Calculated properties

compound, symmetry, case, functional, remark, result
ferroelectric o-phase (Pca21) HfO2 (001) layer between two grounded Mo (110) contacts, -, "8 cation planes thick, bcc Mo strained to fit the film, abrupt single-domain model, polarization counted from cubic fluorite, with 1/2 O added and 1/2 H added for each outermost cation at its top interface, at the top electrode", PBEsol on r²SCAN+rVV10 geometries, the same calculation in r2SCAN+rVV10 missed its lab check; includes any change in the interface's bonding, change in the electron barrier on polarization switching (pointing away from the electrode minus toward it) 0.15 eV
cassiterite (tin(IV) oxide), -, "Al(Sn)-Al(Sn) pair, charge -1, spin 1/2, about Cs symmetry, nucleus: Sn with 6 O at 2.06 to 2.09 Å, 4.67 Å from the atom with the most spin", DFT-HSE06, the isotropic part lacks core polarization, principal ¹¹⁹Sn hyperfine value (smallest in size) 17.6 MHz; principal ¹¹⁹Sn hyperfine value (middle in size) 17.6 MHz; principal ¹¹⁹Sn hyperfine value (largest in size) 19.1 MHz
"Ru(0001), with a quarter layer of O in hcp hollows (2×2)", -, "band of the antisymmetric Ti-O stretch of O bonded to three Ru and Ti (mixed with the Ru-O stretch of O bonded to three Ru and Ti; one mode per cell) at the reacting site after the step TiCl4 → TiCl3* + Cl*, 1.0 nm² cell", r²SCAN+rVV10, not checked against measurements; the product may have lower forms, "infrared intensity (per cell, field normal to the surface) 12 km/mol"
intergranular diffusion of In along the Σ5 (310)[001] symmetrical tilt boundary in fcc Rh, -, -, DFT-r2SCAN, this method missed its lab check, segregation energy from its most stable site in bulk Rh (negative if bound) -0.68 eV
wurtzite zinc monoxide, #186, "V(Zn)-Cu(Zn) pair, total magnetization (μB): 3 for q = 0, 2 for q = -1", DFT-r2SCAN, "such barriers missed their lab check, and real ones can be far lower", classical capture barrier from the configuration-coordinate curves (electron capture at charge 0) 0.54 eV; Marcus capture barrier (electron capture at charge 0) 0.61 eV; classical capture barrier from the configuration-coordinate curves (hole capture at charge -1) 0.00 eV; Marcus capture barrier (hole capture at charge -1) 0.00 eV
dangling bond of As3≡Ga• type near the In0.5Ga0.5As(110)/Al2O3 interface, -, "1.2 Å into the In0.5Ga0.5As from interface 1, the upper (110) face of In0.5Ga0.5As against Al2O3, total charge 0, reaction: Ga• + NH3 → Ga-NH2 + H", r²SCAN + harmonic transition-state theory, "one path at one site in one model; the released atom ends up bonded, not free; only H's modes are counted; no tunnelling; not checked against measurements", "kinetic isotope effect on the forward rate, hydrogen over deuterium (at 125 °C) 5.4; kinetic isotope effect on the forward rate, hydrogen over deuterium (at 400 °C) 2.8; kinetic isotope effect on the reverse rate, hydrogen over deuterium (at 125 °C) 2.2; kinetic isotope effect on the reverse rate, hydrogen over deuterium (at 400 °C) 1.7"
monoclinic hafnium dioxide, -, "H(i)-Sn(Hf) pair, μ_tot(q = -1) = 0 μB, μ_tot(q = -2) = 1 μB, q = -2 in a metastable atomic configuration", DFT-HSE06, one charge is never the lowest (negative U); the pair isn't bound at some charges, mass-weighted displacement ΔQ between the charge states (-1/-2) 2.11 amu^½ Å; largest displacement of an atom between the charge states (-1/-2) 0.22 Å
polar orthorhombic Hf0.5Zr0.5O2 (space group Pca2_1) with 3.12% of the cations replaced by Ca and 6.25% by Ta, -, "σ = 0, single SQS configuration, Zr15Hf14Ta2CaO64", DFT-r2SCAN, not checked against measurements, lattice constant a 5.269 Å; lattice constant b 5.048 Å; lattice constant c 5.080 Å
cubic Sc2O3, Ia-3, "Mn on Sc's site, on the 8a site with 6 O neighbours at a mean 2.12 Å", r²SCAN with HSE06 band edges, less sure for a partly filled d or f shell; the host's gap may be too narrow; this method missed its lab check, transition level above valence band (+1/0) 2.66 eV; transition level below conduction band (+1/0) 3.03 eV; transition level above valence band (0/-1) 3.28 eV; transition level below conduction band (0/-1) 2.42 eV
titanium disilicide, #63, "V_Si–He complex, minimum-energy Si position, He coordination: 6 Ti + 6 Si", PBEsol on rescaled r²SCAN geometries, not checked against measurements, "binding energy of interstitial He to the vacancy (positive if they attract, without zero-point energy) 2.21 eV; binding energy of interstitial He to the vacancy (positive if they attract, with zero-point energy from r2SCAN) 2.27 eV"
SiH3CH3 adsorbed on Si-terminated MnP-type RhSi(011) (axes b < a < c) precovered with 8.8 CH3 per nm², -, surface cell area 1.58 nm², RPBE//rev-vdW-DF2, the same calculation in rev-vdW-DF2 missed its lab check on clean surfaces; the layer rearranges into a lower form than its reference; the search may have missed a lower arrangement of the layer, adsorption energy (negative if bound) 0.12 eV
Zn monomer on bare InP(110), -, -, transition-state theory on rev-vdW-DF2 with r²SCAN+rVV10's prefactor, "the same calculation in r2SCAN+rVV10 missed its lab check on barriers; the adatom is metastable, as it's lower once it enters or rearranges the surface", rate per path of hopping in the second easiest direction (25 °C) 1600 s⁻¹; rate per path of hopping in the second easiest direction (100 °C) 200000 s⁻¹; rate per path of hopping in the second easiest direction (250 °C) 4.8e+07 s⁻¹; rate per path of hopping in the second easiest direction (400 °C) 1e+09 s⁻¹